First-principles data

Mg2NbPd3 in P4/mmm, (110) surface, 8.2 Å film / PBEsol / E_vac − E_F: 4.23 eV